| formula | symmetry | theory | width of hyperbolic range [eV] | mean interband ε2 from 800 to 2500 nm |
|---|---|---|---|---|
| ZrAu₂Zn₆ | C2/m, #12 | DFT (r2SCAN) | 0.00 | 40 |
| Au₄Zn₃In | Pmma, #51 | DFT (r2SCAN) | 0.00 | 29 |
| Y₄SiSbTe₂ | P2/m, #10 | r2SCAN+rVV10 | 0.00 | 2.3 |
| Y₆PdAu₅ | Cmmm, #65 | DFT (r2SCAN) | 0.00 | 25 |